Compound  Space group  Case  Method  Remark  Result
ZrBaO2  R3m  uniaxial strain ε = -2% along [0001]  GGA-PBE  doubtful  DOS near E_F (about ±0.2 eV) 0.290 states/eV per atom
As4SSe5  -  sheet  GGA-PBE  -  VBM depth below vacuum 5.31 eV
CuZn2O3  Imm2  -  PW91  doubtful: it includes the strain energy of another functional's geometry  ΔH_f -1.22 eV atom⁻¹
Ge2BiGaS5  P3m1  -  r²SCAN+rVV10  -  average volume per atom 21.0 Å³ per atom
TiHfPb2O6  R3m  -  GGA-PBEsol  -  softest optical mode frequency at q = 0 (negative if unstable) -67.24 cm-1; relative permittivity ε_r (electronic contribution, averaged over directions) 6.896; zero-frequency electronic refractive index (directional average) 2.626; n_e − n_o -0.072
ScIn2GaO6  R3  +1% uniaxial strain along [1-100]  r²SCAN  -  calculated E_g (direct) 3.229 eV
ferrous iodide  -  ultrathin sheet, +0.5% equibiaxial in-plane strain  HSE  not the ground state; doubtful: the run may have ended in a false, metastable or unconverged electronic or spin state  maximum local spin moment 3.584 μ_B
ScBN2  P-6m2  -  GGA-PBEsol  without LO-TO splitting  highest-frequency Γ mode without LO–TO splitting 850 cm-1